First-principles data

Compound  Space group  Method  Remark  Net magnetic moment [μB/atom]  observed
orthorhombic Ga2Ge2Se5  Pna2_1, orthorhombic  DFT (r2SCAN)  -  0.0  -
monoclinic scandium molybdenum oxide (ScMo2O6)  P2_1/c, monoclinic  DFT (r2SCAN)  -  0.1  -
Ga2AlN3  Cmc21  r2SCAN+rVV10  -  0.0  -
TiV(PO4)2  R3  r2SCAN+U  the magnetic order is undecided  0.1  -
hexagonal Ca-Mg-Tl compound CaMgTl  P-62m, hexagonal  DFT (r2SCAN)  -  0.0  -
Sn7GeO16  Immm  hybrid DFT (HSE06)  -  0.0  -
monoclinic hafnium zinc oxide (Hf4Zn2O)  C2/m, monoclinic  DFT (r2SCAN)  -  0.0  -
rhombohedral strontium nickel silicide (Sr2NiSi)  R3m, rhombohedral  DFT (r2SCAN)  the magnetic order is undecided  0.0  -
Ni  -  DFT-PBEsol  -  0.6  saturation moment per atom 0.616 μB (fcc, ground state, T = 0)
orthorhombic Ac4P3S  Cmmm, orthorhombic  r2SCAN+rVV10  -  0.0  -
orthorhombic yttrium platinum telluride (Y4PtTe)  Pnma, orthorhombic  DFT (r2SCAN)  -  0.0  -
La2MgMoO6  P-1  r2SCAN+U  -  0.0  -
cubic lanthanum mercury oxide (La3HgO)  Pm-3m, cubic  DFT (r2SCAN)  -  0.0  -
HgCdSeS  I212121  DFT (r2SCAN)  -  0.0  -
tetragonal terbium cobalt silicide (TbCo9Si2)  I4_1/amd, tetragonal  DFT (r2SCAN)  4f moments left out  1.1  saturation moment per atom 0.167 μB
trigonal strontium aluminum silicide (SrAl2Si2)  P-3m1, trigonal  DFT (r2SCAN)  -  0.0  -